Relaxed structures from a DFT study of a vacancy of Si in ZrSiO4 (I41/amd)

They can include metastable forms and reference structures, such as a clean host or a free molecule. Learned potentials proposed many of the starting structures, and made any amorphous part.

A periodic cell (O120Si29Zr30, charge -1, net moment 1 μB), relaxed in HSE06:
179
Lattice="-9.9342 3.3114 -8.982 3.3114 9.9342 8.982 9.9342 -3.3114 -8.982" pbc="T T T"
O -0.018 0.45 -16.806
Si -0.003 1.668 -15.732
O -1.215 1.668 -14.66
O 1.213 1.662 -14.656
Zr -3.308 1.512 -14.24
O 3.292 -0.449 -13.82
O -0.007 3.753 -13.131
Zr -0.021 1.648 -12.728
O -4.533 1.634 -12.286
O -2.092 1.639 -12.307
O 2.074 1.662 -12.306
O 2.079 4.958 -11.62
Zr 6.613 -1.641 -11.261
Si -3.301 1.656 -11.23
Si 3.287 1.658 -11.228
Zr -0.004 4.988 -11.196
O 0.004 0.468 -10.799
O -6.626 2.884 -10.806
O -0.009 2.909 -10.772
O -3.298 2.894 -10.167
O 3.295 2.875 -10.151
O 3.299 0.447 -10.15
O 3.316 7.069 -10.135
Si 0.003 1.674 -9.724
Si 6.614 1.66 -9.739
Zr -3.306 4.972 -9.724
Zr 3.319 4.972 -9.709
O 5.402 -1.576 -9.374
O 7.845 -1.574 -9.365
O -5.405 4.97 -9.312
O 5.422 4.954 -9.307
O -1.209 5.056 -9.242
O 1.213 5.053 -9.24
O 5.4 1.661 -8.663
O 1.221 8.305 -8.679
O -1.199 1.657 -8.63
O 1.219 1.661 -8.644
Si 6.619 -1.547 -8.307
Zr 3.322 1.648 -8.232
Zr -3.316 1.652 -8.239
Si -6.622 4.966 -8.237
Si 0.002 5.057 -8.151
Zr 3.298 8.279 -8.222
O 3.319 -0.436 -7.806
O 3.312 3.75 -7.812
O -3.299 3.752 -7.821
O -3.342 6.181 -7.807
O 3.331 6.179 -7.803
O 6.618 -0.388 -7.189
O -6.632 3.747 -7.166
O 6.653 3.751 -7.163
O -6.62 6.177 -7.155
O 6.658 6.175 -7.184
O 0.001 3.765 -7.145
O -0.001 6.207 -6.959
Zr 0.008 1.618 -6.757
Zr 6.629 1.647 -6.714
Si -3.321 4.96 -6.738
Si 3.317 4.962 -6.731
Zr -0.014 8.476 -6.742
O -4.543 8.312 -6.352
O -4.529 1.663 -6.327
O -2.082 1.667 -6.312
O 2.095 1.66 -6.31
O 4.526 1.671 -6.316
O 8.728 1.664 -6.318
O -2.108 8.202 -6.305
O 2.075 8.229 -6.324
O 4.502 8.288 -6.311
O -4.544 4.922 -5.673
O 2.094 4.947 -5.656
O -2.102 4.963 -5.657
O 4.534 4.963 -5.659
O 8.742 4.963 -5.662
Si -3.312 1.655 -5.255
Zr 6.641 4.962 -5.26
Si -3.347 8.257 -5.257
Si 3.315 1.658 -5.237
Si 9.935 1.652 -5.23
Zr -0.005 4.802 -5.232
Zr -6.64 4.954 -5.243
Si 3.277 8.279 -5.231
O -0.006 9.487 -5.067
O 0.005 0.412 -4.816
O 6.632 0.445 -4.819
O 0.013 2.821 -4.83
O 6.637 2.881 -4.808
O -6.63 7.052 -4.806
O 6.612 7.057 -4.843
O 3.317 0.439 -4.163
O -3.309 2.871 -4.176
O 3.306 2.875 -4.161
O 9.938 2.87 -4.153
O -3.492 7.017 -4.229
O 3.291 7.052 -4.172
O -3.339 9.469 -4.175
O 3.284 9.505 -4.173
Zr -3.355 4.97 -3.75
Si 6.601 8.27 -3.755
Si 0.009 1.606 -3.735
Si 6.635 1.646 -3.743
Zr 3.328 4.987 -3.738
Zr 9.941 4.969 -3.749
Si -6.64 8.262 -3.721
O -1.21 4.979 -3.371
O 1.182 5.032 -3.377
O -5.437 4.943 -3.33
O 5.411 4.964 -3.328
O 7.843 4.973 -3.332
O -1.367 7.644 -3.057
O -1.213 1.648 -2.685
O 1.224 1.646 -2.672
O 5.415 1.666 -2.664
O 5.413 8.273 -2.668
O 7.843 8.275 -2.707
O 7.845 1.666 -2.645
O -5.434 8.284 -2.638
O -1.26 8.871 -2.648
O 1.273 8.243 -2.447
Zr 3.327 1.655 -2.251
Si -0.01 5.005 -2.261
Si 6.628 4.967 -2.254
Zr -3.325 8.274 -2.259
Zr 3.186 8.286 -2.219
O 3.287 3.749 -1.832
O -3.31 3.763 -1.849
O 9.929 3.775 -1.83
O -3.354 6.167 -1.85
O 3.309 6.168 -1.824
O 9.931 6.206 -1.837
O -3.381 10.395 -1.829
O 0.017 3.763 -1.214
O 6.622 3.754 -1.173
O -0.032 6.183 -1.157
O 6.628 6.181 -1.178
O 0.038 10.426 -1.114
Zr 0.003 1.672 -0.759
Si 9.929 4.994 -0.756
Zr 0.171 8.306 -0.799
Zr 6.61 8.279 -0.786
Si -3.331 11.599 -0.751
Si 3.303 4.96 -0.749
O -2.064 8.243 -0.384
O 2.098 1.664 -0.332
O 4.575 8.266 -0.295
O 2.148 8.292 -0.186
O -2.098 4.969 0.312
O 2.093 4.971 0.336
O 4.523 4.952 0.318
O 8.705 4.99 0.308
O -4.537 11.604 0.34
O -2.106 11.595 0.318
Zr -0.011 4.992 0.743
Zr 6.619 4.966 0.741
Si -3.26 8.264 0.717
Si 3.401 8.265 0.806
O 0.005 2.881 1.149
O 0.041 7.055 1.184
O 6.656 7.058 1.164
O 0.033 9.514 1.195
O 9.93 7.131 1.671
O 3.373 7.047 1.872
O 3.39 9.486 1.87
Si 0.029 8.279 2.241
Si 6.637 8.273 2.242
Zr -3.327 11.582 2.237
Zr 3.304 4.956 2.252
O 1.22 4.957 2.679
O 1.239 8.274 3.331
O 5.425 8.265 3.33
O 7.844 8.271 3.322
Zr 3.331 8.251 3.77
O 3.297 6.166 4.188
O 0.005 10.373 4.8
Zr 6.637 8.265 5.239
O 2.098 8.273 5.676
O 4.526 8.278 5.661
Si 3.317 8.28 6.748
O 3.32 9.507 7.809

A periodic cell (O120Si29Zr30, charge -3, net moment 1 μB), relaxed in HSE06:
179
Lattice="-9.9342 3.3114 -8.982 3.3114 9.9342 8.982 9.9342 -3.3114 -8.982" pbc="T T T"
O -0.008 0.445 -16.8
Si 0.002 1.667 -15.728
O -1.205 1.662 -14.654
O 1.224 1.669 -14.656
Zr -3.313 1.473 -14.24
O 3.29 -0.442 -13.809
O 0.003 3.751 -13.133
Zr -0.02 1.643 -12.728
O -4.536 1.671 -12.279
O -2.086 1.662 -12.31
O 2.086 1.667 -12.306
O 2.093 4.965 -11.648
Zr 6.614 -1.646 -11.249
Si -3.295 1.678 -11.232
Si 3.302 1.656 -11.232
Zr 0.004 4.983 -11.22
O 0.005 0.473 -10.801
O -6.627 2.897 -10.796
O 0 2.903 -10.784
O 3.305 0.445 -10.152
O -3.305 2.918 -10.175
O 3.304 2.87 -10.154
O 3.318 7.067 -10.153
Si 6.611 1.648 -9.728
Si 0.006 1.677 -9.721
Zr -3.307 4.968 -9.728
Zr 3.34 4.971 -9.739
O 5.39 -1.604 -9.361
O 7.834 -1.609 -9.353
O -5.406 4.973 -9.309
O -1.207 5.022 -9.294
O 1.224 5.02 -9.298
O 5.401 4.96 -9.287
O 1.23 8.29 -8.685
O 5.399 1.643 -8.648
O -1.191 1.689 -8.624
O 1.227 1.661 -8.648
Si 6.608 -1.594 -8.288
Zr -3.305 1.621 -8.238
Zr 3.318 1.652 -8.231
Si -6.622 4.968 -8.233
Si 0.011 5.028 -8.215
Zr 3.294 8.277 -8.225
O 3.314 -0.436 -7.81
O 3.314 3.747 -7.817
O -3.308 3.751 -7.82
O -3.332 6.179 -7.815
O 3.336 6.179 -7.819
O 6.614 -0.41 -7.195
O -6.626 3.751 -7.161
O 0.012 3.771 -7.181
O -6.612 6.179 -7.152
O 6.626 6.177 -7.156
O 6.622 3.744 -7.142
O 0.004 6.224 -7.103
Zr 6.632 1.628 -6.711
Zr 0 1.66 -6.732
Si -3.322 4.96 -6.74
Si 3.327 4.965 -6.743
Zr -0.004 8.376 -6.681
O 8.721 1.642 -6.306
O -4.542 1.684 -6.307
O -2.09 1.68 -6.304
O 2.096 1.656 -6.312
O 4.522 1.666 -6.313
O -2.119 8.231 -6.321
O 2.107 8.233 -6.331
O -4.539 8.287 -6.334
O 4.522 8.285 -6.311
O -4.541 4.946 -5.669
O -2.108 4.971 -5.665
O 2.111 4.967 -5.674
O 4.539 4.959 -5.666
O 8.724 4.964 -5.654
Zr 0 4.935 -5.287
Si 9.938 1.648 -5.235
Si -3.318 1.668 -5.246
Si 3.311 1.656 -5.235
Zr -6.626 4.962 -5.238
Zr 6.634 4.96 -5.246
Si -3.33 8.271 -5.242
Si 3.298 8.276 -5.229
O 0.013 9.5 -5.036
O -0.001 0.418 -4.817
O 6.621 0.452 -4.828
O 0.011 2.835 -4.815
O 6.631 2.884 -4.803
O -6.611 7.059 -4.812
O 6.612 7.062 -4.826
O 3.31 0.439 -4.163
O -3.311 2.878 -4.163
O 3.308 2.873 -4.162
O 9.937 2.869 -4.162
O -3.396 7.043 -4.194
O 3.332 7.047 -4.178
O -3.367 9.501 -4.194
O 3.318 9.512 -4.184
Zr 9.934 4.972 -3.76
Si 0.005 1.628 -3.74
Si 6.628 1.646 -3.748
Zr -3.308 4.988 -3.733
Zr 3.305 4.989 -3.744
Si -6.609 8.273 -3.73
Si 6.602 8.277 -3.745
O -5.423 4.944 -3.332
O -1.221 4.968 -3.317
O 1.224 4.983 -3.348
O 5.408 4.963 -3.325
O 7.84 4.975 -3.322
O -1.217 1.628 -2.678
O 1.221 1.631 -2.667
O 5.41 1.669 -2.666
O 7.843 1.666 -2.662
O -1.282 7.593 -2.689
O 5.413 8.281 -2.656
O 7.841 8.278 -2.696
O -5.412 8.279 -2.644
O 1.308 8.257 -2.594
O -1.291 9.012 -2.61
Si 0.017 4.958 -2.264
Zr 3.318 1.657 -2.25
Si 6.621 4.969 -2.249
Zr -3.225 8.279 -2.227
Zr 3.182 8.284 -2.215
O -3.312 3.745 -1.829
O 3.306 3.741 -1.821
O 9.933 3.768 -1.837
O -3.39 6.152 -1.83
O 3.319 6.164 -1.819
O 9.929 6.196 -1.836
O -3.403 10.414 -1.827
O 0.011 3.711 -1.215
O 6.619 3.753 -1.175
O 6.621 6.185 -1.177
O 0.09 6.101 -1.121
Zr 0.02 8.276 -1.1
O 0.103 10.463 -1.111
Zr -0.004 1.665 -0.754
Si 9.932 4.983 -0.751
Zr 6.589 8.279 -0.773
Si 3.316 4.957 -0.745
Si -3.332 11.607 -0.746
O 2.097 1.66 -0.325
O -2.097 8.254 -0.317
O 2.083 8.288 -0.261
O 4.539 8.283 -0.286
O -2.097 4.968 0.317
O 4.538 4.961 0.323
O 8.7 4.973 0.298
O -4.537 11.614 0.344
O -2.107 11.592 0.32
O 2.118 4.939 0.352
Zr 0.006 5.006 0.743
Si -3.297 8.263 0.749
Zr 6.635 4.965 0.75
Si 3.309 8.283 0.767
O 0.003 2.876 1.155
O -0.001 7.018 1.223
O 6.631 7.062 1.164
O -0.013 9.546 1.231
O 9.92 7.09 1.692
O 3.321 7.062 1.847
O 3.322 9.501 1.848
Zr 3.314 4.966 2.249
Si 0 8.279 2.216
Si 6.619 8.276 2.242
Zr -3.322 11.584 2.244
O 1.229 4.947 2.686
O 1.213 8.277 3.325
O 5.399 8.285 3.314
O 7.825 8.269 3.321
Zr 3.307 8.271 3.744
O 3.313 6.176 4.174
O -0.003 10.379 4.804
Zr 6.633 8.258 5.242
O 4.519 8.294 5.649
O 2.091 8.275 5.666
Si 3.314 8.282 6.736
O 3.317 9.498 7.809

A periodic cell (O120Si29Zr30, charge -2), relaxed in HSE06:
179
Lattice="-9.9342 3.3114 -8.982 3.3114 9.9342 8.982 9.9342 -3.3114 -8.982" pbc="T T T"
O -0.001 0.458 -16.801
Si 0 1.674 -15.721
O -1.213 1.681 -14.654
O 1.217 1.665 -14.647
Zr -3.321 1.582 -14.241
O 3.291 -0.438 -13.801
O -0.002 3.756 -13.132
Zr -0.026 1.639 -12.725
O -4.541 1.673 -12.305
O -2.095 1.674 -12.306
O 2.081 1.667 -12.303
O 2.087 4.963 -11.662
Zr 6.601 -1.636 -11.253
Si -3.317 1.672 -11.244
Si 3.291 1.657 -11.225
Zr 0.011 4.975 -11.24
O -0.003 0.462 -10.799
O -6.626 2.889 -10.791
O -0.016 2.888 -10.8
O -3.314 2.896 -10.166
O 3.291 0.449 -10.146
O 3.3 2.868 -10.146
O 3.297 7.059 -10.13
Si -0.008 1.669 -9.731
Si 6.621 1.677 -9.724
Zr -3.308 4.958 -9.71
Zr 3.364 4.961 -9.739
O 7.833 -1.559 -9.358
O 5.386 -1.549 -9.368
O 1.239 4.89 -9.347
O -5.397 4.972 -9.292
O -1.203 4.955 -9.284
O 5.385 4.969 -9.25
O 5.396 1.689 -8.657
O 1.255 8.455 -8.711
O -1.209 1.674 -8.635
O 1.202 1.677 -8.639
Si 6.604 -1.491 -8.308
Si 0.046 4.897 -8.275
Zr -3.328 1.617 -8.238
Zr 3.317 1.659 -8.23
Si -6.621 4.966 -8.228
Zr 3.295 8.277 -8.219
O 3.297 -0.421 -7.808
O -3.316 3.74 -7.813
O 3.291 3.744 -7.797
O -3.258 6.17 -7.772
O 3.294 6.177 -7.79
O 0.361 6.335 -7.46
O 6.609 -0.328 -7.198
O -6.634 3.752 -7.153
O -0.015 3.809 -7.095
O 6.607 3.77 -7.114
O -6.619 6.177 -7.149
O 6.601 6.197 -7.121
Zr -0.009 1.583 -6.753
Zr 6.624 1.684 -6.701
Si -3.302 4.934 -6.713
Si 3.289 4.958 -6.717
Zr 0.008 8.583 -6.699
O -4.536 1.686 -6.304
O -2.082 1.675 -6.299
O 2.077 1.651 -6.303
O 4.511 1.676 -6.309
O 8.72 1.661 -6.297
O -4.525 8.277 -6.309
O -2.112 8.343 -6.337
O 2.098 8.289 -6.331
O 4.515 8.287 -6.307
O -0.133 6.495 -6.131
O -4.54 4.958 -5.659
O 8.723 4.976 -5.651
O -2.114 4.844 -5.606
O 2.076 4.91 -5.628
O 4.513 4.962 -5.643
Si -3.315 1.667 -5.243
Si 3.301 1.656 -5.23
Si 9.939 1.656 -5.229
Zr -6.637 4.961 -5.238
Zr 6.632 4.977 -5.23
Si -3.296 8.291 -5.232
Si 3.288 8.284 -5.227
Zr -0.005 4.715 -5.077
O 0.008 9.574 -5.034
O 0.004 0.349 -4.809
O 6.62 0.47 -4.813
O 0.008 2.726 -4.813
O 6.625 2.896 -4.786
O -6.612 7.044 -4.813
O 6.61 7.067 -4.811
O 3.304 0.439 -4.157
O 9.933 2.874 -4.151
O -3.294 7.037 -4.209
O 3.302 7.039 -4.19
O -3.33 9.509 -4.168
O 3.314 9.512 -4.176
O -3.316 2.869 -4.146
O 3.3 2.868 -4.148
Zr 9.936 4.977 -3.752
Si 0.005 1.526 -3.712
Si 6.627 1.662 -3.729
Zr -3.346 4.991 -3.732
Zr 3.34 4.984 -3.73
Si -6.607 8.254 -3.725
Si 6.597 8.282 -3.735
O 1.203 4.945 -3.308
O -5.426 4.956 -3.32
O -1.196 4.959 -3.309
O 5.417 4.957 -3.308
O 7.845 4.965 -3.311
O -1.218 1.598 -2.67
O 1.223 1.61 -2.658
O 5.407 8.278 -2.651
O 7.837 8.284 -2.69
O 5.41 1.668 -2.649
O 7.842 1.672 -2.646
O -1.305 8.228 -2.58
O 1.303 8.234 -2.581
O -5.415 8.257 -2.643
Zr 3.323 1.65 -2.241
Si 0.005 4.955 -2.203
Si 6.633 4.96 -2.23
Zr -3.167 8.29 -2.213
Zr 3.166 8.276 -2.214
O 9.906 6.209 -1.858
O 3.313 3.733 -1.812
O -3.308 3.775 -1.829
O 9.953 3.765 -1.793
O 3.321 6.149 -1.822
O -3.326 6.18 -1.834
O -3.318 10.401 -1.816
O 0.006 3.713 -1.179
O 6.625 6.181 -1.166
O -0.004 10.422 -1.161
O 6.634 3.747 -1.149
O 0.01 6.136 -1.128
Zr -0.001 8.284 -1.06
Zr 6.579 8.282 -0.772
Zr 0 1.65 -0.733
Si 3.319 4.951 -0.735
Si 9.942 5.019 -0.749
Si -3.321 11.603 -0.738
O 2.102 1.662 -0.324
O -2.096 8.297 -0.25
O 2.089 8.271 -0.256
O 4.542 8.269 -0.283
O 2.107 4.95 0.346
O 4.539 4.95 0.338
O -2.098 4.995 0.332
O 8.718 5.028 0.313
O -4.537 11.597 0.34
O -2.11 11.605 0.344
Zr 0 5.013 0.774
Zr 6.644 4.976 0.769
Si -3.317 8.292 0.779
Si 3.314 8.255 0.765
O 0.004 2.885 1.168
O 0.002 7.026 1.225
O 6.626 7.078 1.157
O 0.005 9.548 1.228
O 9.907 7.215 1.695
O 3.324 9.477 1.843
O 3.327 7.043 1.851
Si 0.001 8.285 2.224
Si 6.611 8.288 2.24
Zr 3.324 4.952 2.257
Zr -3.329 11.591 2.258
O 1.228 4.953 2.691
O 1.215 8.271 3.33
O 5.397 8.272 3.319
O 7.822 8.303 3.313
Zr 3.307 8.219 3.751
O 3.319 6.153 4.174
O 0.002 10.377 4.801
Zr 6.631 8.259 5.24
O 4.526 8.249 5.667
O 2.093 8.259 5.677
Si 3.316 8.265 6.748
O 3.347 9.496 7.803

A periodic cell (O120Si29Zr30, charge -4), relaxed in HSE06:
179
Lattice="-9.9342 3.3114 -8.982 3.3114 9.9342 8.982 9.9342 -3.3114 -8.982" pbc="T T T"
O 0.01 0.454 -16.808
Si 0.012 1.67 -15.73
O -1.191 1.674 -14.653
O 1.234 1.669 -14.661
Zr -3.313 1.525 -14.269
O 3.307 -0.437 -13.804
O 0.005 3.752 -13.145
Zr -0.022 1.639 -12.726
O -4.55 1.688 -12.296
O -2.081 1.688 -12.297
O 2.096 1.665 -12.312
O 2.08 4.968 -11.673
Si -3.315 1.671 -11.252
Zr 6.62 -1.66 -11.237
Si 3.311 1.656 -11.236
Zr 0.002 4.971 -11.237
O 0.012 0.464 -10.807
O -6.637 2.89 -10.796
O 0.006 2.882 -10.805
O 3.316 0.444 -10.157
O -3.317 2.893 -10.171
O 3.305 2.867 -10.157
O 3.322 7.065 -10.162
Zr 3.337 4.971 -9.754
Si 6.619 1.646 -9.729
Si 0.002 1.666 -9.729
Zr -3.307 4.957 -9.739
O 5.397 -1.635 -9.352
O 1.225 4.946 -9.352
O 7.836 -1.632 -9.345
O -1.214 4.944 -9.345
O -5.409 4.961 -9.312
O 5.378 4.958 -9.26
O -1.213 1.66 -8.654
O 1.223 1.652 -8.657
O 5.399 1.659 -8.657
O 1.26 8.283 -8.708
Si 6.612 -1.64 -8.269
Si 0.01 4.952 -8.269
Zr -3.313 1.615 -8.247
Zr 3.311 1.656 -8.237
Si -6.623 4.967 -8.237
Zr 3.269 8.28 -8.227
O 3.314 -0.432 -7.817
O -3.319 3.74 -7.826
O 3.307 3.744 -7.817
O -3.323 6.169 -7.826
O 3.315 6.18 -7.821
O 6.614 -0.411 -7.215
O 0.008 3.723 -7.215
O -6.63 3.752 -7.163
O -6.617 6.182 -7.163
O 0.004 6.176 -7.248
O 6.601 3.742 -7.123
O 6.598 6.181 -7.129
Zr 6.626 1.629 -6.72
Zr -0.004 1.682 -6.72
Si -3.324 4.953 -6.748
Si 3.321 4.964 -6.746
Zr -0.001 8.278 -6.419
O 8.72 1.645 -6.313
O -4.54 1.672 -6.307
O -2.098 1.667 -6.313
O 2.1 1.65 -6.317
O 4.522 1.661 -6.317
O -4.549 8.274 -6.303
O -2.146 8.275 -6.327
O 2.145 8.283 -6.327
O 4.548 8.283 -6.303
O -2.122 4.949 -5.671
O -4.547 4.954 -5.679
O 2.119 4.955 -5.668
O 4.537 4.961 -5.67
O 8.721 4.968 -5.66
Zr 0 5.098 -5.287
Si -3.316 1.661 -5.245
Si 3.311 1.656 -5.239
Si 9.938 1.65 -5.245
Zr -6.623 4.967 -5.24
Zr 6.626 4.965 -5.237
Si -3.327 8.275 -5.222
Si 3.326 8.282 -5.222
O -0.001 6.955 -4.931
O 0 9.602 -4.931
O -0.001 0.425 -4.802
O 6.615 0.461 -4.841
O 0.007 2.851 -4.841
O 6.623 2.887 -4.802
O -6.62 7.06 -4.822
O 6.625 7.066 -4.815
O 3.302 0.441 -4.163
O -3.317 2.871 -4.163
O 3.32 2.87 -4.163
O 9.93 2.872 -4.174
O -3.344 7.041 -4.179
O 3.343 7.048 -4.177
O -3.344 9.509 -4.177
O 3.343 9.516 -4.179
Si 6.619 1.649 -3.754
Si 0.003 1.663 -3.754
Zr -3.291 4.984 -3.744
Zr 3.294 4.988 -3.748
Zr 9.934 4.967 -3.746
Si -6.616 8.275 -3.739
Si 6.615 8.282 -3.739
O -1.231 4.935 -3.315
O 1.237 4.935 -3.314
O -5.409 4.958 -3.329
O 5.407 4.962 -3.329
O 7.839 4.971 -3.319
O -1.214 1.653 -2.678
O 1.218 1.659 -2.671
O 5.404 1.652 -2.671
O 7.835 1.658 -2.678
O -5.429 8.271 -2.652
O 5.427 8.286 -2.652
O 7.854 8.278 -2.691
O -1.324 8.279 -2.561
O 1.323 8.278 -2.561
Zr 3.311 1.656 -2.252
Si 0.003 4.952 -2.27
Si 6.617 4.963 -2.248
Zr -3.181 8.278 -2.206
Zr 3.18 8.279 -2.206
O -3.318 3.741 -1.823
O 3.324 3.732 -1.814
O 9.933 3.755 -1.832
O -3.325 6.159 -1.825
O 3.329 6.157 -1.821
O 9.935 6.179 -1.832
O -3.331 10.4 -1.821
O 0.004 3.73 -1.189
O 6.606 3.739 -1.185
O 0.003 6.133 -1.165
O 6.611 6.181 -1.18
O -0.004 10.424 -1.165
Zr -0.001 8.279 -1.073
Zr -0.006 1.666 -0.757
Zr 6.596 8.275 -0.772
Si 3.325 4.955 -0.745
Si 9.934 4.967 -0.725
Si -3.326 11.602 -0.745
O 2.096 1.662 -0.33
O 4.555 8.287 -0.278
O -2.103 8.274 -0.244
O 2.102 8.283 -0.244
O -2.1 4.963 0.328
O 2.11 4.956 0.333
O 4.538 4.96 0.334
O 8.673 4.963 0.274
O -4.539 11.597 0.334
O -2.111 11.601 0.333
Zr 0.001 5.008 0.735
Zr 6.664 4.966 0.755
Si -3.328 8.268 0.777
Si 3.327 8.289 0.777
O 0.007 2.883 1.156
O 0.004 7.018 1.215
O 6.618 7.066 1.161
O -0.005 9.539 1.215
O 9.93 7.069 1.734
O 3.335 7.065 1.853
O 3.332 9.504 1.859
Zr 3.322 4.972 2.246
Si -0.001 8.279 2.214
Si 6.612 8.282 2.237
Zr -3.323 11.585 2.246
O 1.227 4.951 2.675
O 1.212 8.278 3.322
O 5.396 8.285 3.312
O 7.815 8.291 3.314
Zr 3.307 8.281 3.745
O 3.308 6.18 4.167
O 0.003 10.373 4.808
Zr 6.639 8.257 5.234
O 2.094 8.275 5.663
O 4.526 8.284 5.653
Si 3.317 8.283 6.734
O 3.327 9.506 7.797
